First-principles data

When P-6m2 NbN(10-11) on I41/amd NbBO4(100) is calculated with r2SCAN+rVV10 with HSE06 band edges (remark: this method failed a lab check: a barrier's change between two metals on one substrate), the Φ_Bn is 0.523 eV and the Φ_Bp is 3.78 eV.

When Rh(111) on top of YVO4(100) (zircon structure) is calculated with r2SCAN+rVV10 with HSE06 band edges, the Φ_Bn is 0.713 eV.

We ran r2SCAN+rVV10 with HSE06 band edges on FeAl3Si2(001) on a tetragonal GeO2(100) substrate, coincidence cell 2 (remark: this method failed a lab check: a barrier's change between two metals on one substrate) and found that its Φ_Bn is -0.224 eV and its Φ_Bp is 3.97 eV.

We ran r2SCAN+rVV10 with HSE06 band edges on Au(111) on a monoclinic HfZrO4(001) [ferroelectric hafnia (100)] substrate, coincidence cell 3 (remark: this method failed a lab check: a barrier's change between two metals on one substrate) and found that its Φ_Bn is 1.77 eV and its Φ_Bp is 3.95 eV.